DFT results

When VO2 [Pnnm] (on the lattice of MnO2) is calculated with HSE12s, the largest single-site spin moment (m_max) is 0.870 μB.
We ran r²SCAN+D3(BJ) on SrTiF5 [C2/c] and found that its largest single-site spin moment (m_max) is 0.757 μB.
When M'-GdTaO4 (+1% biaxial strain in the (001) plane) is calculated with rev-vdW-DF2+U, the largest single-site spin moment (m_max) is 6.843 μB.
We ran HSE06 on Cu3InFe2S6 [C2] (remark: not the ground state) and found that its largest single-site spin moment (m_max) is 3.821 μB.
We ran HSE06 on Dy2O2Se [P-3m1] and found that its largest single-site spin moment (m_max) is 4.912 μB. In the lab, it shows an ordered moment of 9 μB (for Dy, 1.5 K).
When CoPb2I6 [C2/m] is calculated with LDA, the largest single-site spin moment (m_max) is 1.949 μB.
When AgCuF6 [P312] is calculated with r2SCAN, the largest single-site spin moment (m_max) is 1.058 μB.
We ran DD-r²SCANH on MnGa2S4 [I-4] (+1.5% biaxial strain in the (001) plane) and found that its largest single-site spin moment (m_max) is 4.513 μB.
We ran HSEsol on BeMn3S4 [Cm] and found that its largest single-site spin moment (m_max) is 4.341 μB.
We ran r²SCAN+rVV10+SOC on PtMnSe4 [P2/m] (remark: not the ground state) and found that its largest single-site spin moment (m_max) is 3.475 μB and its magnitude of the largest atomic orbital magnetic moment is 0.016 μB.
When MnSiO3 [Pmma] (on the lattice of CuSiO3) is calculated with r2SCAN, the largest single-site spin moment (m_max) is 4.506 μB.
We ran WC on BaSrMnTeO6 [F-43m] (remark: not the ground state) and found that its largest single-site spin moment (m_max) is 4.283 μB.
We ran OFR2 on Mg2VO4 [C2/m] and found that its largest single-site spin moment (m_max) is 0.973 μB.
When Sr2MnSnO6 [I4/m] (+2.4% biaxial strain in the (001) plane) is calculated with WC, the largest single-site spin moment (m_max) is 2.645 μB.
When alpha-O is calculated with rVV10, the largest single-site spin moment (m_max) is 0.644 μB.
We ran PBEsol+U+SOC on BaMoAsO6 [P312] and found that its largest single-site spin moment (m_max) is 0.887 μB and its magnitude of the largest atomic orbital magnetic moment is 0.005 μB.
We ran OFR2 on Mg2NiO3 [Immm] (-1% uniaxial strain along [100]) and found that its largest single-site spin moment (m_max) is 1.509 μB, its strain-induced change in total energy is 0.938 meV/atom and its uniaxial normal stress (compression negative) is -3.108 GPa.
When SrVF6 [R-3m] (+2% biaxial strain in the (11-20) plane) is calculated with LDA+U, the largest single-site spin moment (m_max) is 0.940 μB.
When Cs2NiF5 [P4/mmm] (-2.4% uniaxial strain along [001]) is calculated with r²SCAN+rVV10, the largest single-site spin moment (m_max) is 0.826 μB, the strain-induced change in total energy is 2.618 meV/atom and the uniaxial normal stress (compression negative) is -1.766 GPa.
When Li2ReBr4Cl2 [P-1] is calculated with optB86b-vdW (remark: not the ground state), the largest single-site spin moment (m_max) is 2.330 μB.
We ran HSE03 on Nd2AuZnSi2 [P-6m2] (at 2 GPa) (remark: doubtful: the run may have ended in a false, metastable or unconverged electronic or spin state) and found that its largest single-site spin moment (m_max) is 3.524 μB.
When ordered Ni2Sn0.5Si0.5O4 [F-43m] is calculated with vdW-DF, the largest single-site spin moment (m_max) is 1.568 μB.
We ran HSE12s on NiPSe3 [C2/m] (+1.2% biaxial strain in the (001) plane) (remark: not the ground state) and found that its largest single-site spin moment (m_max) is 1.639 μB.
We ran LDA+U on Sr2FeO2F2 [I4/mmm] and found that its largest single-site spin moment (m_max) is 3.600 μB.